DFT results

* Ir3Co3Sc2B4 in Cmmm: WC (remark: doubtful: it includes the strain energy of another functional's geometry) energy relative to the composition-weighted average of ScIr3B2 and ScCo3B2 in their P6/mmm forms 7.191 meV per atom